Computed values

amorphous In-Zn oxide (In:Zn = 1:5), Zn atom (bonded to 4 O; 2.76 Å from the defect) at interstitial H (charge +1; as a hydroxyl; nearest metals Zn at 2.4 Å, Zn at 2.4 Å, Zn at 2.4 Å, Zn at 2.5 Å and Zn at 2.5 Å) by LAK on r2SCAN geometries (remark: such values missed their lab check; a learned potential made the glass) → quadrupole coupling C_Q of ⁶⁷Zn 27.4 MHz
hydroxylated α-cristobalite SiO2(101) (single silanols, 4.9 OH/nm²), C atom (bonded to H, 2 C and La; one of 12 alike) of intact adsorbed La(iPrCp)3, surface coverage 0.61 nm⁻² by r2SCAN on r2SCAN+rVV10 geometries → Bader charge of C (ground state) -0.11 e, range of the initial-state C 1s shifts over the like atoms (highest less lowest) 0.30 eV
SiHMe3 adsorbed on bare Cu(111), non-dissociative adsorption, θ = 1.14 nm⁻² by r2SCAN+rVV10 → shortest bond from adsorbate H to surface Cu 1.69 Å, largest change in Si-H bond length on adsorption 0.056 Å
a free-standing (100) film of 3 cation layers cut from tetragonal (P42/nmc) HfO2, indexed on a 3.6 × 3.6 × 5.2 Å cell, bare by LDA on r2SCAN+rVV10 geometries (remark: not checked against measurements; the film left that phase as it relaxed, and what it became depends on the search) → excess energy per surface area (mean of both faces, relative to the crystal) 1.726 J/m², energy relative to the bulk monoclinic (P21/c) phase 1435.1 meV per cation, magnitude of the difference between its faces' vacuum levels 0.00 eV
amorphous Si3N4 with 4.3 NH2 and 4.3 NH per nm², reaction [C2H3O2]* + Mo(PhEt)2 → [C2H3O2]Mo(PhEt)* + PhEt (Mo(PhEt)2 = bis(ethylbenzene)molybdenum) at a full inhibitor layer of acetic acid (bound by AcOH + NH2* → C2H3O2* + NH3; 4.3 per nm²), 1.16 nm² cell by HSE06-D3(BJ)//r2SCAN+rVV10 (remark: not checked against measurements; crowded by its periodic images; from a constrained structure, not a true saddle; its edge-sharing tetrahedra may be unusually reactive; one patch of a glass that a learned potential made; the slab has a lower form; the top may be a constrained point on the way into the layer) → activation barrier (from the adsorbed state) 2.65 eV
La-doped HfO2/SiO2 dielectric stack on the (001) surface of silicon, Si dangling bond (backed by two Si and one O) (charge 0; spin moment 1 μB; 0.4 Å into the Si from the Si/SiO2 interface at the channel's lower face; nearest its centre are Si at 0.0 Å, O at 1.7 Å and Si at 2.4 Å) in a stack by PBEsol on HSE06 geometries (remark: atoms' shifts narrowly missed their lab check; one small model of the interface) → initial-state Si 2p binding-energy shift caused by the defect (one atom 3.9 Å from the defect's centre) 0.01 eV, initial-state Si 2p binding-energy shift caused by the defect (mean over 2 atoms 4.0 Å from the defect's centre) 0.01 eV, initial-state Si 2p binding-energy shift caused by the defect (mean over 2 atoms 4.1 Å from the defect's centre) 0.01 eV, initial-state O 1s binding-energy shift caused by the defect (mean over 2 atoms 4.1 Å from the defect's centre) 0.01 eV, initial-state O 1s binding-energy shift caused by the defect (one atom 4.2 Å from the defect's centre) 0.01 eV, initial-state Si 2p binding-energy shift caused by the defect (one atom 4.2 Å from the defect's centre) 0.02 eV
AlH(CH3)2Br on the Al-terminated (110) surface of Al3Ti by rev-vdW-DF2 (remark: some starts fell apart, so it may be short-lived) → Al-Br bond length within the adsorbate 2.54 Å, longest Al-C bond length within the adsorbate 2.14 Å, Al-H bond length within the adsorbate 1.83 Å
bare alpha-Al2O3 (0001), F atom (bonded to Si, and to Al of the surface; F-Si 1.89 Å, F-surface Al 1.76 Å) of intact adsorbed SiF4, surface coverage 0.73 nm⁻² by HSE06 ΔSCF on r2SCAN+rVV10 geometries (remark: its lab check passed, but had no case like this; partly dissociated, with a bond stretched by over 18%; a bond of the surface opens) → core-level F 1s binding energy (from the vacuum level of the adsorbate-free surface, calibrated to one measured line) 692.05 eV